DFT results

When a CH₃CH₂CH₂CH₂ surface species on ScSi(010) with Sc and Si in the topmost layer (axis lengths c < a < b) is calculated with rev-vdW-DF2 (remark: this method missed its lab check), the E_form using CH₄ gas and H₂ gas as references is 1.76 eV.
We ran ωB97M-V//ωB97X-D3(BJ) on gaseous Ru(EtCp)Et(CO)2 (name: dicarbonyl(ethyl)(ethylcyclopentadienyl)ruthenium) (remark: not checked against measurements) and found that its vertical ionization energy is 7.99 eV, its adiabatic ionization energy (AIE) is 7.45 eV, its adiabatic electron affinity (EA_a) is 0.11 eV and its vertical detachment energy (VDE) of the anion is 0.99 eV.
When one impact of a neutral 5 eV Ar atom on graphite(0001) surface (incident axis tilted 60° from the surface normal, two top-layer C atoms 1.38 and 1.31 Å off axis, slab T = 0 K, depth from the top host atom (+ below, − above)) is calculated with r2SCAN molecular dynamics (remark: the total energy wasn't well conserved; one trajectory, not a mean), the slab KE at t = 88.4 fs is 0.53 eV, the slab KE at t = 119.6 fs is 0.57 eV, the slab KE at t = 135.2 fs is 0.46 eV, the slab KE at t = 150.7 fs is 0.51 eV, the slab KE at t = 181.9 fs is 0.83 eV and the slab KE at t = 223.5 fs is 0.95 eV.
When an In atom (bonded to 6 O; 2.35 Å from the defect) at an O vacancy (charge +2; the missing O was bonded to 2 In and 1 Zn; nearest metals In at 2.3 Å, In at 2.4 Å, Zn at 2.8 Å, In at 2.8 Å and In at 3.1 Å) in amorphous multicomponent oxide with In, Ga and Zn cations in a mole ratio of 2:1:2 is calculated with r2SCAN meta-GGA (remark: such values missed their lab check, which had only other elements; a learned potential made the glass; the sign means little, as η is near 1), the ¹¹⁵In C_Q is -211 MHz and the EFG asymmetry parameter η is 0.90.
We ran r2SCAN meta-GGA on cubic tantalum (Ta) (Im3̄m) (under uniaxial strain perpendicular to (111), in-plane lattice parameters fixed) (remark: past the first instability in r2SCAN) and found that its in-plane normal stress component parallel to [11̄0] at the stress maximum (positive if tensile) is 26.2 GPa, its normal stress σ acting in the plane at 90° to [11̄0], at the highest point of the stress-strain curve (σ > 0 in tension) is 26.2 GPa, its shortest Ta–Ta bond length at peak stress among bonds present in the unstrained crystal is 3.02 Å and its longest Ta–Ta bond length at peak stress (bonds as defined in the unstrained crystal) is 4.06 Å.
When an O atom (bonded to 1 In and 2 Ga; 2.78 Å from the defect) at an O vacancy holding two H (charge 0; as two H on metals; the missing O was bonded to 1 In and 2 Ga; nearest metals Ga at 2.1 Å, Ga at 2.4 Å, In at 2.5 Å, Ga at 2.9 Å and Ga at 3.3 Å) in amorphous multicomponent oxide with In, Ga and Zn cations in a mole ratio of 1:4:1 is calculated with HSE06 on r2SCAN geometries (remark: such values missed their lab check; a learned potential made the glass), the ¹⁷O quadrupole coupling constant (C_Q) is 5.61 MHz.
When cubic Li₂PtGa (F4̄3m) (single-crystalline, specularity parameter p = 0, average over crystal orientations) is calculated with r2SCAN + a Boltzmann size-effect model (remark: not checked against measurements; its bulk resistivity comes from a calculation that missed its lab check), the line resistivity at 295 K (5 nm CD, aspect ratio 1) is 25.2 μΩ-cm, the line resistivity at 295 K (10 nm CD, aspect ratio 1) is 16.8 μΩ-cm, the line resistivity at 295 K (20 nm CD, aspect ratio 1) is 12.5 μΩ-cm and the line resistivity at 295 K (50 nm CD, aspect ratio 1) is 10.0 μΩ-cm.
When gaseous Al(O2CH)2 (name: bis(formato)aluminium) is calculated with ωB97M-V//ωB97X-D3(BJ) (remark: not checked against measurements), the vertical ionization energy is 7.47 eV, the adiabatic ionization energy (AIE) is 5.94 eV, the vertical EA is 0.57 eV, the adiabatic electron affinity (rearranged anion) is 1.69 eV and the anion vertical detachment energy (after anion rearrangement) is 3.34 eV.
We ran optB88-vdW//rev-vdW-DF2 on the reaction H2* + F* → HF* + H* on Si-terminated hexagonal MoSi2(10-11) (remark: the same calculation in rev-vdW-DF2 missed its lab check; DFT didn't follow the whole path) and found that its activation barrier with respect to the separately adsorbed reactants is 1.44 eV.
We ran optB88-vdW on rev-vdW-DF2 geometries on an ordered monolayer of the phosphonic acid C8H19O3P (R-PO(OH)2 → RPO3H* + H*, R = octyl, H* on a surface anion) on bare (001)-oriented monoclinic HfO₂ surface (2.53 molecules per square nanometre, with 2 in the computational cell) (remark: this kind of calculation missed its lab check; such changes were mostly too negative; protons moved, so the layer isn't quite the equation's product; includes a rearrangement of the surface) and found that its vacuum level shift ΔE_vac on coating, excluding band bending is -2.09 eV.
When an O atom (of a hydroxyl; neighbours In at 2.14 Å (which has 4 O), In at 2.25 Å (6 O), In at 2.40 Å (6 O); H at 0.990 Å; 0.99 Å from the defect) at interstitial H (charge +1; as a hydroxyl; nearest metals In at 2.6 Å, In at 2.7 Å, In at 2.8 Å, Ga at 2.8 Å and In at 3.0 Å) in amorphous multicomponent oxide with In, Ga and Zn cations in a mole ratio of 3:1:1 (1 eV smearing, energy calibration from the experimental ZnO peak position) is calculated with LAK with a full core hole on r2SCAN geometries (remark: such values missed their lab check; a learned potential made the glass), the O K-edge onset energy (σ = 0.25 Mb) is 533.32 eV, the absorption-weighted mean photon energy ⟨E⟩ at the O K edge from 528 to 548 eV is 539.10 eV, the location of the 1st of 2 maxima in the O K-edge absorption cross-section is 535.1 eV and the hν at the 2nd of 2 O K-edge absorption maxima is 538.6 eV.
When the gas-phase reaction SiMe(NMe2)3 → SiHMe(NMe2)2 + MeN=CH2 is calculated with CCSD(T)//PBE0-D3(BJ) (remark: not checked against measurements), the H_TS − H_reactants at 298 K, single step is 334.6 kJ/mol.